DFT results

The (100) surface of InGa2As2Sb (space group Imm2) (6.3 Å film) was studied in DFT-r2SCAN, where its electron affinity equals 4.5 eV.

the vacancy-ordered double perovskite Cs2HfBr6 (111) surface (film thickness 12.4 Å) was studied in DFT-r2SCAN, where its electron affinity equals 2.8 eV.

the trigonal S2 Se1 Zn3 (10-10) surface (space group P31m, no. 157) (film thickness 17.3 Å) was studied in r2SCAN+SOC, where its electron affinity equals 3.6 eV.

A freestanding sheet of rhombohedral Bi1 Cu1 P2 Se6 (space group R-3, no. 148) (2 layers thick) was studied in DFT (LDA), where its electron affinity equals 4.5 eV.

Within DFT-HSE06, the trigonal Cd2 Mg1 S6 Zn3 (10-10) surface (space group P31m, no. 157) (film thickness 17.6 Å) is found to have an electron affinity of 3.6 eV.

the trigonal Al2 B3 Ga1 N6 (10-10) surface (space group P31m, no. 157) (film thickness 12.8 Å) was studied in HSE06@PBE, where its electron affinity equals 2.1 eV.

Within DFT-PBEsol, the rhombohedral ordered Sc0.4In0.6N (11-20) surface (space group R3m, no. 160) (film thickness 5.2 Å) is found to have an electron affinity of 3.8 eV.

Within r2SCAN+D4, a neutral Bi vacancy (next to 3 I, 2 S and 1 Te) in a sheet of Bi2STeI2 (36-atom cell) (remark: doubtful) is found to have an electron affinity of 5.1 eV.

Within r2SCAN+rVV10, a freestanding sheet of monoclinic ordered GeS0.375Se0.375Te0.25 (space group Cm, no. 8) (number of layers: 1) (remark: doubtful) is found to have an electron affinity of 3.6 eV.

the monoclinic Br4 Cs2 Pb1 (100) surface (space group C2/m, no. 12) (film thickness 6.2 Å) was studied in DFT-r2SCAN, where its electron affinity equals 1.7 eV.

Within HISS, the tetragonal ordered Mg0.5Cd0.25Zn0.25Se (100) surface (space group I-42m, no. 121) (film thickness 8.9 Å) is found to have an electron affinity of 5.4 eV.

Within DFT-PBEsol, the (001) surface of Na3NbSe4 (space group I-43m) (11.0 Å film) is found to have an electron affinity of 4.4 eV.

Within DFT-PBEsol, the hexagonal Al3 As2 Sb1 (10-10) surface (space group P63mc, no. 186) (film thickness 3.6 Å) is found to have an electron affinity of 3.4 eV.

the rutile TiO2 (110) surface (film thickness 6.5 Å) was studied in SCAN, where its electron affinity equals 5.1 eV. When TiO2 (rutile, P42/mnm) is measured, the electron affinity is 3.9 eV (approximate).

A (110)-oriented film of Ba1 Pd1 S2 (roughly 11 Å in thickness, outermost Ba sites occupied by Pb) was studied in DFT-PBEsol, where its electron affinity equals 4.1 eV.

Within MS0, the orthorhombic Br4 Cs1 Ga1 (100) surface (space group Pnma, no. 62) (film thickness 18.2 Å) is found to have an electron affinity of 2.7 eV.